[r²SCAN] ordered Mg0.25Hg0.25Zn0.5S (space group I-42m): formation enthalpy = -0.94 eV atom⁻¹
[r²SCAN] NaP5 (space group Pnma): formation enthalpy = -0.25 eV atom⁻¹
[r²SCAN] TaVAl (space group Imma): formation enthalpy = -0.25 eV atom⁻¹
[r²SCAN] Rb6AlSb3 (space group P21/m): formation enthalpy = -0.57 eV atom⁻¹
[r²SCAN] Ti3IrO (space group Cmcm): formation enthalpy = -1.60 eV atom⁻¹
[r²SCAN] Y2SeS2 (space group Pnma): formation enthalpy = -2.30 eV atom⁻¹
[r²SCAN] Zr3AsTe3 (space group P21/m): formation enthalpy = -1.14 eV atom⁻¹
[r2SCAN+rVV10] Ho2GeCl2 (space group P-3m1): formation enthalpy = -1.95 eV atom⁻¹
[r²SCAN] K2HfO3 (space group P63/mcm): formation enthalpy = -2.72 eV atom⁻¹
[HSE] MgZn2Se3 (space group Cc): formation enthalpy = -1.04 eV atom⁻¹
[r²SCAN] LuNi5 (space group P6/mmm): formation enthalpy = -0.30 eV atom⁻¹
[r2SCAN+rVV10] AgGaTeSe (space group I212121): formation enthalpy = -0.40 eV atom⁻¹
[r2SCAN+rVV10] RbK2Ag3P2 (space group R-3m): formation enthalpy = -0.40 eV atom⁻¹
[r²SCAN] Mn5B3 (space group I4/mcm): formation enthalpy = -0.31 eV atom⁻¹
[r2SCAN+U] CuNbO3 (space group C2/m): formation enthalpy = -2.25 eV atom⁻¹
[r²SCAN] Mg3Ga2Se6 (space group R3): formation enthalpy = -1.09 eV atom⁻¹
[r²SCAN] Hf6O (space group R-3): formation enthalpy = -0.87 eV atom⁻¹
[r2SCAN+rVV10] beta-PbO (space group Pbcm): formation enthalpy = -1.27 eV atom⁻¹; vs observed: formation enthalpy -218 kJ/mol (298 K, yellow form)
[r²SCAN] Sc2NCl (space group R-3m): formation enthalpy = -1.84 eV atom⁻¹
[r²SCAN] YCo3GeB (space group P6/mmm): formation enthalpy = -0.42 eV atom⁻¹
[r²SCAN] CuScSeS (space group P3m1): formation enthalpy = -1.38 eV atom⁻¹
[r²SCAN] MnFeAl2 (space group P4/mmm): formation enthalpy = -0.30 eV atom⁻¹
[GGA-PBEsol] BaCo2Ge2 (space group I4/mmm): formation enthalpy = -0.43 eV atom⁻¹
[r²SCAN] Ba3Sr4O7 (space group R-3m): formation enthalpy = -2.86 eV atom⁻¹